Simulation summary

AcRhPO (space group P4/nmm) | r2SCAN meta-GGA | abs. cross section per particle volume (small sphere in water, 400–700 nm) 13 μm²/μm³ | abs. cross section per particle volume (small sphere in water, 700–1350 nm) 11 μm²/μm³
Sc11Ag4Al9 (space group Cmmm) | r2SCAN meta-GGA | resistivity–mean free path product along the worst axis 44.0 ×10⁻¹⁶ Ω m²
hexagonal Mn$_{3}$CoO$_{8}$ (space group P6$_{3}$mc) | r2SCAN+U shifted to the HSE06 gap | RI (long-wavelength limit) 2.70 | optical permittivity ε$_{opt}$ 7.28 | refractive index at 589 nm 2.99 | birefringence in the long-wavelength limit 0.041 | optical birefringence at 589 nm 0.024 | photon energy at which the direct absorption coefficient reaches 1 μm⁻¹ 2.39 eV
monoclinic Co$_{2}$ZrB$_{2}$ (space group P2$_{1}$/m) | r2SCAN meta-GGA | average interband ε₂ between 800 and 2500 nm 41
tetragonal GaNiMn$_{2}$C (space group P4/mmm) | r2SCAN meta-GGA | ħω_p 2.34 eV | rms band velocity at the Fermi level 2.33 ×10⁵ m/s | figure of merit ρ$_{0λ}$ 24.8 ×10⁻¹⁶ Ω m² | ω$_{p}$,min 1.84 eV | maximum plasma frequency 2.55 eV | ρ$_{0λ}$ along the best axis 22.4 ×10⁻¹⁶ Ω m²
tetragonal Al$_{4}$RhLaSi$_{2}$ (space group P4/mmm) | r2SCAN meta-GGA | ε$_{2}$^inter(3 eV) 16 | ε$_{2}$^inter(5 eV) 10
cubic InTi$_{6}$Sb (space group Pm$\bar{3}$) | r2SCAN meta-GGA | Fermi-level density of states 0.67 per eV per atom
orthorhombic Zn$_{9}$Co$_{2}$La$_{3}$ (space group Immm) | r2SCAN meta-GGA | nearest-neighbour bond length d(Co–Zn) 2.52 Å | first-neighbor distance r(Zn–Zn) 2.55 Å | nearest-neighbour bond length d(La–Zn) 3.04 Å
tetragonal Pt$_{4}$B (space group I4$_{1}$/amd) | r2SCAN meta-GGA | ⟨V$_{Bader}$⟩(Pt) 16.6 Å³ | ⟨V$_{Bader}$⟩(B) 4.8 Å³
orthorhombic CoBa$_{2}$F$_{6}$ (space group Cmce) | r2SCAN+U | nearest-neighbour bond length d(Co–F) 2.03 Å | nearest-neighbour bond length d(Ba–F) 2.66 Å
Zr5TaN6 (space group C2/m) | r2SCAN meta-GGA | L* value 97 | colour parameter a* -1 | CIELAB yellow-blue coordinate b* 7 | CIELAB chroma 7
orthorhombic ZnY$_{2}$Te$_{4}$ (space group Pnma) | r2SCAN shifted to the HSE06 gap + SOC | calculated excess of the optical onset over the energy gap 0.69 eV | photon energy at which the direct absorption coefficient reaches 10 μm⁻¹ 2.50 eV | direct optical absorption coefficient α at λ = 589 nm 1.2 per μm | ideal solar conversion efficiency of a 0.5 micron thick PV cell without phonon-assisted absorption 15.4 %
monoclinic BaAt$_{2}$·2H$_{2}$O (space group C2/c) | r2SCAN meta-GGA | E$_{hull}$ 0.0 meV per atom | density ρ 5.47 g/cc | ΔE$_{f}$ with SOC -1.286 eV per atom
tetragonal BeSr$_{2}$Ge$_{2}$O$_{7}$ (space group P$\bar{4}$2$_{1}$m) | r2SCAN meta-GGA | conduction-band density-of-states effective mass 0.44 m_0 | N$_{C}$ (300 K) 7.3e+18 per cm³ | energy separation to the next conduction band 1.85 eV | effective hole mass 5.5 m_0 | valence-band density-of-states effective mass 13 m_0 | valence-band effective DOS at 300 K 1.2e+21 per cm³
triclinic C$_{6}$H$_{12}$N$_{10}$O$_{3}$ (space group P$\bar{1}$) | r2SCAN+rVV10 | conduction-band density-of-states effective mass 9.3 m_0 | N$_{C}$ (300 K) 7.1e+20 per cm³ | energy separation to the next conduction band 0.03 eV | valence-band density-of-states effective mass 20 m_0 | valence-band effective DOS at 300 K 2.2e+21 per cm³ | energy spacing of the two uppermost valence bands 0.20 eV
tetragonal perovskite strontium tantalum oxynitride | r2SCAN meta-GGA | hole effective mass in the ab plane 2.4 m_0 | hole effective mass along [001] 0.15 m_0
monoclinic ZnY$_{3}$Te (space group C2/m) | r2SCAN+rVV10 | normalized volume derivative of the magnetic moment, (V/M)(dM/dV) 1.06 | bulk modulus 60.6 GPa
monoclinic GaInTl$_{2}$I$_{4}$ (space group P2/m) | r2SCAN+rVV10 | volume 39.8 Å³ per atom
tetragonal Ti$_{3}$Sb (space group I4/mcm) | r2SCAN meta-GGA | maximum spin moment within an atomic sphere 0.28 μB | stabilization energy of the best altermagnetic state over the best competing magnetic state -2.1 meV per magnetic atom
tetragonal ZnTa$_{5}$ (space group P4/mmm) | r2SCAN meta-GGA | optical reflectivity R at 450 nm 50 % | optical reflectivity R at 550 nm 54 % | optical reflectivity R at 633 nm 61 % | optical reflectivity R at 650 nm 61 %
brannerite-type MgV2O6 (space group C2/m) | r2SCAN meta-GGA | shear modulus G 38.9 GPa | tensile modulus 95.7 GPa | Poisson's ratio σ 0.23 | density ρ 3.65 g/cc | bulk modulus 30.1 GPa | universal anisotropy 5.1
CdFeTi(PO4)3 (space group R3c) | r2SCAN+U | ⟨q$_{Bader}$⟩(Cd) 1.47 e | ⟨q$_{Bader}$⟩(Fe) 2.09 e | ⟨q$_{Bader}$⟩(Ti) 2.50 e | ⟨q$_{Bader}$⟩(P) 3.90 e | ⟨q$_{Bader}$⟩(O) -1.48 e
tetragonal Bi$_{2}$NiNb$_{4}$ (space group I4/mcm) | r2SCAN meta-GGA | ε$_{2}$^inter(0.5 eV) 70 | ε$_{2}$^inter(0.75 eV) 41 | ε$_{2}$^inter(1 eV) 27 | ε$_{2}$^inter(1.25 eV) 28 | ε$_{2}$^inter(1.5 eV) 27 | ε$_{2}$^inter(2 eV) 27
monoclinic Zr$_{2}$Cs$_{3}$P$_{5}$S$_{18}$ (space group Cc) | r2SCAN+rVV10 | E$_{form}$ -0.95 eV per atom